Calculated properties

Formula, Space group, Theory, Result
Hf₂V₃W, R3̄m, DFT (r2SCAN), volume per atom 16.7 Å3/atom
BNH3F3, Pbca, r²SCAN+rVV10, magnitude of the N quadrupole coupling constant 1.31 MHz; highest ν_NQR(N) 0.989 MHz
monoclinic cacodylic acid (C₂H₇AsO₂), -, r²SCAN+rVV10, As 4p orbital occupancy per atom 1.7; mean energy of the filled arsenic 4p states measured from the valence band edge -4.16 eV; O 2p orbital occupancy per atom 5.0; mean energy of the filled oxygen 2p states measured from the valence band edge -2.01 eV
Sc₃Pd₂Ga₃, P6̄2m, DFT (r2SCAN), 450 nm reflectance 49 %; 550 nm reflectance 56 %; 633 nm reflectance 58 %; 650 nm reflectance 59 %
C₂₂H₂₀N₂O₈, P1̄, r²SCAN+rVV10, nitrogen electric field gradient (Vzz) 2.78 ×10²¹ V/m²; asymmetry parameter η of the N EFG tensor 0.18; magnitude of the N quadrupole coupling constant 1.37 MHz; highest ν_NQR(N) 1.09 MHz
K₂PaTiTe₄, P2/m, hybrid DFT (HSE06), calculated Eg 0.81 eV
CoRh₂Se₂, Ibam, DFT (r2SCAN), Fermi-level DOS projected onto Co 3d orbitals (per eV per Co atom) 0.56; Fermi-level DOS projected onto Rh 4d orbitals (per eV per Rh atom) 0.57; Fermi-level DOS projected onto Se 4p orbitals (per eV per Se atom) 0.18
C₁₀H₁₀CuN₆O₆, P1̄, hybrid DFT (HSE06), calculated Eg 3.69 eV